Crystal; Symmetry; Theory; Remark; Result
SnPtS4; P-3m1, No. 164; rev-vdW-DF2; -; me* 0.42 m0
TiVBr6; P-31m, No. 162; r2SCAN+D3(BJ); doubtful; direction-averaged hole mass mh (harmonic mean) 8.130 m0